Formula; Space group; Case; Theory; Remark; Electron work function [eV]; experiment
GeS; -; arsenic incorporated on the sulfur sublattice in a sheet, 1 out of 16; PBE; -; 4.68; -
WTiSi₂(100) slab; Imm2; 6.2 Å thick; PBEsol; -; 3.92; -
Co2NiSi6; Immm; (100) surface, 7.6 Å film; vdW-DF-cx; -; 4.93; -
CoCu₄; -; (100) film, thickness ≈ 7 Å, indexed as {211} in the underlying cubic cell, Al substituted for the outermost Cu; PBEsol; -; 4.45; -
eta-AuSn₄(001) slab; Ccce; 10.0 Å thick; revPBE; -; 4.05; -
CrP; -; (100) film, ~8 Å thick; PBEsol; -; 4.97; -
HfTiN(100) slab; Pmn2₁; 4.7 Å thick; PBEsol; -; 3.54; -
B₂CTe; P3m1; sheet, 3-layer stack; PBE+rVV10L; doubtful; 3.06; -
epsilon-TiH2; I4/mmm; (101) surface, 12.6 Å film; PBE; -; 4.11; -
HfPtSi2; Pmc21; (010) surface, 6.8 Å film; LDA; -; 3.64; -
ordered Ta₀.₅Nb₀.₅C(11-20) slab; P-6m2; 4.6 Å thick; PBE; -; 3.92; -
TiNbGe₄(110) slab; F222; 4.4 Å thick; PBEsol; -; 4.23; -
CoNiGeSi(010) slab; Pmn2₁; 10.7 Å thick; PBEsol; -; 4.77; -
Pt₂Ni₃Cu; -; (001) film, film thickness ca. 12 Å, Miller indices {101} in the underlying tetragonal lattice, Co substitution at the outermost Ni positions; RPBE; -; 5.08; -
Ti₃MoN₂(100) slab; Imm2; 4.1 Å thick; PBEsol; -; 3.48; -
bcc Fe; Im-3m; (001) surface, 8.5 Å film; PBE; -; 3.91; work function = 4.68 eV (bcc, single crystal, (001) face)
K₅Ba₂Sb₃; -; (100) film, slab thickness of about 9 Å, indexed in the ordered cell, K atoms nearest the surface replaced with Rb; PBEsol; -; 2.41; -
Ni3S2; -; (10-11) film, about 8 Å thick, with Cr for the outermost Ni; PBEsol; -; 3.68; -
MnFeNi₂(100) slab; I-4m2; 5.2 Å thick; PBEsol; not the ground state; 4.58; -
FeNiSi₂(010) slab; Pmn2₁; 15.9 Å thick; LDA; doubtful; 4.95; -
bcc Cr(110) slab; -; 4.0 Å thick; PBE; doubtful; 4.64; Cr (Im-3m): work function = 4.5 eV (approximate)
K2NiF4-type Sr₂CrO₄(001) slab; -; 18.8 Å thick; PBE; -; 2.17; -
MoRuN₂(100) slab; Pnnm; 7.4 Å thick; LDA; -; 5.10; -
L10 NiFe; P4/mmm; (110) surface, 5.3 Å film; RPBE; -; 4.12; -